compound  case  functional  result
gaseous SnH3(SMe)⁻  doublet, anion of: trihydrido(methanethiolato)tin  ωB97X-D3(BJ)  shortest distance from the central tin atom to a ligand hydrogen atom 1.751 angstrom; longest Sn–H distance from the central atom to a ligand 1.832 angstrom; interatomic distance d(Sn-S) 2.675 angstrom; smallest angle subtended at tin by two bonded hydrogen atoms 97 deg; largest ∠H–Sn–H 102 deg; minimum H-Sn-S angle 92 deg
gaseous SnH2(NCMe)⁻  doublet, in loosely held pieces, anion of: (acetonitrile)dihydridotin  ωB97X-D3(BJ)  minimum Sn-H distance 1.803 angstrom; interatomic distance d(Sn-N) 6.499 angstrom